First-principles data

When a free-standing (011) film of 8 cation layers cut from polar orthorhombic (Pca21) HfO2 (polar axis c, with 1 × (O replaced by N on the positive face and O replaced by F on the negative face) per 37 Å² cell) is calculated with r2SCAN+rVV10 (remark: not checked against measurements), the surface energy (mean of both faces, relative to the crystal and free HF and NH3 and H2O at 0 K) is 2.13 J/m2, the energy relative to the bulk monoclinic (P21/c) phase and free HF and NH3 and H2O at 0 K is 662.8 meV per cation, the energy of the crystal that it was cut from relative to the bulk monoclinic (P21/c) phase is 44.8 meV per cation and the vacuum level at the polarization's positive face minus that at its negative face is -0.18 eV.
When a substrate-free Hf0.5Zr0.5O2 film 8 cation layers thick, cut parallel to the (001) plane of the tetragonal P42/nmc crystal (indexed on a 3.6 × 3.6 × 5.2 Å cell, Hf and Zr in alternate planes, bare) is calculated with r2SCAN+rVV10 (remark: not checked against measurements), the surface energy (mean of both faces) is 1.71 J/m2, the energy relative to the bulk monoclinic (P21/c) phase is 435.5 meV per cation, the energy of the crystal that it was cut from relative to the bulk monoclinic (P21/c) phase is 94.5 meV per cation and the magnitude of the difference between its faces' vacuum levels is 0.00 eV.
We ran r2SCAN+rVV10 on a freestanding (001)-oriented ZrO2 thin film 6 cation layers thick, cut from the ferroelectric orthorhombic Pca2_1 phase (polar axis c, with 1 × (F⁻ added on the positive face and O replaced by F on the negative face) per 27 Å² cell) (remark: not checked against measurements) and found that its surface energy (mean of both faces, relative to the crystal and free HF and H2O at 0 K) is 1.19 J/m2, its energy relative to the bulk monoclinic (P21/c) phase and free HF and H2O at 0 K is 366.3 meV per cation, its energy of the crystal that it was cut from relative to the bulk monoclinic (P21/c) phase is 34.8 meV per cation and its vacuum level at the polarization's positive face minus that at its negative face is -1.08 eV.
When the 4-cation-layer rutile (P42/mnm) TiO2(110) slab in vacuum (in-plane lattice relaxed, with areas as cut, bare) is calculated with HSE06 on r2SCAN+rVV10 geometries (remark: not checked against measurements), the surface energy (mean of both faces) is 0.46 J/m2 and the magnitude of the difference between its faces' vacuum levels is 0.00 eV.